Experimentally, K2GeSe3 (P-1) has a density of 3.48 g/cm³ (triclinic, directly measured density).
Q: What does r2SCAN+rVV10 give for K2GeSe3 (P-1)?
A: The density is 3.49 g/cm³, the energy above competing phases is -10 meV/atom and the cohesive energy is 3.34 eV/atom.

Experimentally, SnHfS3 (Pnma) has a density of 5.578 g/cm³ (orthorhombic, calculated from X-ray cell).
Q: What does DFT (PBE) give for SnHfS3 (Pnma)?
A: The density is 5.15 g/cm³, the energy above competing phases is -9 meV/atom and the cohesive energy is 4.89 eV/atom.

Experiment gives Co2Gd (Fd-3m) a density of 9.7 g/cm³ (Laves phase).
Q: What does r2SCAN meta-GGA give for Co2Gd (Fd-3m)?
A: The density is 9.75 g/cm³, the energy above competing phases is -13 meV/atom, the cohesive energy is 4.57 eV/atom and the states at Fermi level is 1.01 per eV per atom.

Q: What does r2SCAN meta-GGA give for RbAgC2 (P42/mmc)?
A: The density is 3.35 g/cm³, the energy above competing phases is 370 meV/atom and the cohesive energy is 4.37 eV/atom.

Task: estimate the r2SCAN+rVV10 result for RbCr3O8 (C2/m).
Answer: density 3.42 g/cm³, energy above competing phases -19 meV/atom and cohesive energy 4.99 eV/atom

Q: What does r2SCAN meta-GGA give for double perovskite CrFeLa2O6 (P2_1/c)?
A: The density is 6.69 g/cm³, the energy above competing phases is 7 meV/atom and the cohesive energy is 6.29 eV/atom.

Task: estimate the r2SCAN+rVV10 result for FeMnCsTe3 (C222_1).
Answer: density 5.33 g/cm³, energy above competing phases 70 meV/atom and cohesive energy 3.38 eV/atom

Q: What does r2SCAN meta-GGA give for Ag2Na5F8 (Immm)?
A: The density is 3.98 g/cm³, the energy above competing phases is 30 meV/atom and the cohesive energy is 3.58 eV/atom.